Computed values

crystal & space group & case & functional & remark & result \\
\hline
indium gallium oxide (amorphous, 1 In per 2 Ga) & - & O atom (bonded to 3 In and 1 Ga; 3.49 Å from the defect) at interstitial H (charge +1; as a hydroxyl; nearest metals Ga at 2.4 Å, In at 2.6 Å, In at 2.7 Å, In at 2.9 Å and Ga at 3.1 Å) & HSE06 on r²SCAN geometries & such values missed their lab check; a learned potential made the glass & quadrupole coupling C_Q of ¹⁷O 1.40 MHz \\
elementary step *Si3H8 → *SiH3SiH2SiH2 + *H on Si-terminated C54-TiSi2(111) in the presence of 3.7 preadsorbed N(CH3)2 per nm² & - & supercell area of 1.36 nm² & RPBE//rev-vdW-DF2 & an adsorbed state may be short-lived; it may split as it lands; the surface itself rearranges; the layer rearranges into a higher form than its reference, and a lower one may exist; the reactant is unbound in this method, so this means little & activation barrier from the adsorbed reactant 1.82 eV \\
hydroxylated rutile SnO2(110) with 4.7 on-top OH and 4.7 bridging OH per square nanometre & - & reaction O-SnMe(NMe2)2* + H2O → O-SnMe(NMe2)(OH)* + HNMe2 (co-reactant's ligand exchange; following O-H* + SnMe(NMe2)3 → O-SnMe(NMe2)2* + HNMe2; the grafted Sn is bonded to one O and one OH of the surface), 1.29 nm² supercell & r²SCAN+rVV10 & sensitive to the slab's thickness & zero-point correction to the adsorption energy before reaction 0.10 eV; zero-point correction to the reaction energy (from the separated reactants to the separated products) 0.13 eV \\
Al6Re & Cmcm & complex formed by an O interstitial defect and a missing Al atom, aluminum vacancy on the 8e site & PBEsol + defect scattering theory & not checked against measurements; only the initial slope, as a whole at.% may add far less; probably only metastable against splitting into two defects & residual resistivity in the dilute limit (averaged over directions) 61.3 μΩ cm per at.% \\
phosphorus occupying one sulfur site in a single layer of 2H-MoS2 in vacuum with both in-plane lattice constants reduced by 2% & - & - & DFT-HSE06 & a lower bound, as the guest's own compounds aren't counted; not checked against measurements & formation energy when neutral (Mo-rich, with P from black P) 0.78 eV; formation energy when neutral (S-rich, with P from black P) 2.22 eV \\
wurtzite gallium mononitride & - & complex formed by Ga-site Ca and N-site P, energetically preferred configuration in each charge state & DFT-r2SCAN & the pair may not be bound; not checked against measurements & relaxation volume (charge -1, Fermi level at the valence band top) 24.3 Å³; relaxation volume (charge -1, Fermi level at the conduction band bottom) 18.6 Å³; slope of the formation energy with tensile biaxial strain in the (001) plane (charge -1, Fermi level at the valence band top) -530 meV/%; slope of the formation energy with tensile strain under uniaxial stress along [100] (charge -1, Fermi level at the valence band top) -179 meV/% \\
a-InGaZnO (In:Ga:Zn = 1:2:1) & - & O atom (bonded to 1 In and 2 Ga; 3.88 Å from the defect) at interstitial H (charge -1; as H on metal; nearest metals Zn at 1.6 Å, Zn at 1.8 Å, Zn at 2.9 Å, In at 3.3 Å and Ga at 3.5 Å) & DFT-r2SCAN & such values missed their lab check; a learned potential made the glass; usually not the lowest form at this charge; includes a lasting rearrangement of the glass & quadrupole coupling C_Q of ¹⁷O 4.86 MHz; field-gradient asymmetry η 0.38 \\
cyclopentadiene molecule adsorbed on the (100) face of iridium & - & - & optB88-vdW//rev-vdW-DF2 & the same calculation in rev-vdW-DF2 missed its lab check & adsorption energy (negative if bound) -2.91 eV; formation energy (against CH4(g) and H2(g)) 3.06 eV \\
reaction TiCpCl3* → Ti(cyclo[CCHCHCHCH])Cl3* + H* on Al-terminated γ-TiAl(110) precovered with 3.7 CH3CH(CH2)CH3 per nm² & - & supercell area of 1.37 nm² & harmonic transition-state theory on r²SCAN+rVV10//rev-vdW-DF2 & the same calculation in rev-vdW-DF2 missed its lab check on clean surfaces' barriers; the surface itself rearranges; the energy of spin polarization is rev-vdW-DF2's; the layer rearranges into a higher form than its reference, and a lower one may exist; may include a further rebuilding of the surface; the slab's lower magnetic state isn't used; may be too fast, as any rise to the separated fragments isn't counted & log10 of the forward rate constant in s⁻¹ (200 °C) -6.3; log10 of the forward rate constant in s⁻¹ (300 °C) -3.1; log10 of the forward rate constant in s⁻¹ (400 °C) -0.9; log10 of the reaction probability per collision from the gas (300 °C, if the layer doesn't block it) -16.0 \\
Mo2C (molybdenum hemicarbide) & Pbcn & ζ-Fe2N structure type, a < c < b setting, uniaxial tensile stress along [001] with all other stress components relaxed to zero & DFT-PBEsol & the same calculation in r2SCAN missed its lab check; in r2SCAN an instability sets in before the peak & ideal tensile strength (first peak of the true stress) 39.5 GPa \\
HfZrO4 (hafnium zirconate) & Pc & complex formed by Hf-site W and a missing O atom, polar orthorhombic phase, Hf and Zr in alternate (001) planes, charge 0, spin 1, on the O site with 2 Hf and 2 Zr at a mean 2.19 Å, about C1 symmetry, nucleus: Hf with 7 O at 2.05 to 2.25 Å, 3.49 Å from the atom with the most spin & PBEsol on HSE06 geometries & hardly checked against measurements for such a metal; the isotropic part lacks core polarization & isotropic ¹⁷⁷Hf hyperfine coupling a 8.20 MHz; axial ¹⁷⁷Hf hyperfine coupling b (A∥ = a + 2b) 0.47 MHz \\
interstitial H in amorphous In-La oxide (In:La = 5:1) & - & mean over sites & HSE06 (relaxed in HSE06) & a learned potential made the glass; not checked against measurements; a larger cell would probably lower r2SCAN's barrier at some sites & lowest single-hop barrier (charge -1, from H on metal to a hydroxyl) 1.17 eV \\
MoF6 adsorbed on Mo(321) precovered with 16.2 B per nm² & - & 1.11 nm² cell & rev-vdW-DF2 & this method missed its lab check on clean surfaces; the search may have missed a lower arrangement of the layer & adsorption energy (negative if bound) -2.00 eV \\
diamond cubic Si & Fd-3m & interstitial Si, net spin 0 μB at charge +2 and 1 μB at charge +1 & HSE06 + one-dimensional multiphonon theory & one charge is never the lowest (negative U); from an extrapolated curve; such values missed their lab check badly, and real capture can be far faster & direct multiphonon capture cross-section at 150 K (electron capture at charge +2) 3.6e-14 cm² \\
amorphous Hf2Si2O5N2 network & - & reaction Si-O + H2 → Si-H + H-O of one molecule with one Si-O bond, 3-bond average, typical sites & r²SCAN on r²SCAN+rVV10 geometries & barely checked against measurements; a learned potential made the glass; probably about 0.2 eV too low, to judge by coupled cluster on molecules; the search is unsure in glasses with a metal; at some sites the attacked bond doesn't fully break; the search may have missed a lower form; at some sites a higher saddle may lie on the way & transition-state energy (relative to the free gas and the empty glass) 2.71 eV; activation barrier (from the molecule's lowest state beside the bond) 2.45 eV \\
the reaction CH3NCH* → CH3NC* + H* on Ni(111) & - & - & rev-vdW-DF2 & - & C-H distance in the transition state (breaking bond) 1.55 Å; magnitude of the transition state's imaginary frequency (rigid slab) 724 cm-1; net Bader charge on the adsorbate in the transition state -0.41 e; zero-point correction to the forward barrier -0.16 eV \\
SiOₓ glass (x = 1.5, simulated as Si44O66) & - & one He atom, at the minimum-energy site of one simulation cell, centre 3.01 Å from the closest atom of the guest-free glass, closest contact He···O = 3.02 Å & r²SCAN on r²SCAN+rVV10 geometries & not checked against measurements; the glass is a bond-switching model & solution energy (from the free gas, negative if bound) -0.01 eV \\
atomic chlorine (one atom) on free-standing pristine ML 1H-WSe2 & - & - & transition-state theory on rev-vdW-DF2 on r²SCAN+rVV10 geometries & not checked against measurements; bonds of the sheet break open; new bonds form within the sheet; the atom probably desorbs more easily than it passes; rough, by a factor of ten or more; no tunnelling & log10 of the rate of crossing the barrier through the sheet in s⁻¹ (from where it lands, 25 °C) -98.2; log10 of the rate of crossing the barrier through the sheet in s⁻¹ (from where it lands, 400 °C) -37.3 \\
Ni substituted for one Ta atom 3.3 Å beneath the N-terminated (10-11) surface of ε-TaN & - & - & BEEF-vdW on rescaled rev-vdW-DF2 geometries & the same calculation in rev-vdW-DF2 missed its lab check on pure metals & substitution energy (Ni taken from ferromagnetic solid Ni, Ta returned to solid Ta) 3.06 eV \\
zinc-blende ZnS(110) with H2S at 1:1 to the top-layer Zn, one third of it dissociated into SH and H & - & etch step *Zn + *SH + HF(g) + HF(g) → *Zn-F + HF(g) + H2S(g) (HF turning SH into H2S, with a second HF as the proton's relay), 1.22 nm² supercell & r²SCAN+rVV10 & other bonds change too; the reference surface relaxed to a lower form & zero-point correction to the reaction energy (from the separated reactants to the separated products) -0.05 eV \\
wurtzite ZnO & P63mc & In on Zn's site next to a vacancy of Zn, net spin 1 μB at charge 0 and 0 μB at charge -1 & HISS + one-dimensional multiphonon theory with HSE06 coupling & such values missed their lab check badly, and real capture can be far faster & direct multiphonon capture cross-section at 300 K (electron capture at charge 0) 2.8e-19 cm² \\
V_O with added N near the a-Al2O3/a-InGaZn4O7 interface & - & 1.0 Å into the a-InGaZn4O7 from interface 1 & HISS & one site in one model; shallow levels aren't counted; a nearby site is lower; a lower state of another sort isn't counted; includes a wider rearrangement of the stack; a more oxidized form may be more stable & stable charge with the Fermi level at the VBM of amorphous InGaZn4O7 5 e \\
hydrogenated amorphous SiC with 42 atomic percent hydrogen (simulated as Si40C44H60) & - & reaction Si-C + H2S → Si-SH + H-C of one molecule with one Si-C bond, 1.89 Å bond (low-product choice), Si attacked with 4 C neighbours, leaving C with 1 H and 3 Si neighbours at 84°, 113° and 116° to the bond & PBE0-D3(BJ) on r²SCAN+rVV10 geometries & the glass is a bond-switching model & calculated gap of the cell at Γ (before the molecule comes) 4.57 eV; calculated gap of the cell at Γ (with the molecule beside it, before it reacts) 4.55 eV; calculated gap of the cell at Γ (in the product) 4.62 eV \\
amorphous In2O3 & - & O atom (bonded to 3 In; 3.37 Å from the defect) at an O vacancy holding one H (charge +1; as H on metal; the missing O was bonded to 4 In; nearest metals In at 2.0 Å, In at 2.4 Å, In at 2.5 Å, In at 2.6 Å and In at 3.4 Å) & HSE06 on r²SCAN geometries & such values missed their lab check; a learned potential made the glass & quadrupole coupling C_Q of ¹⁷O 4.29 MHz \\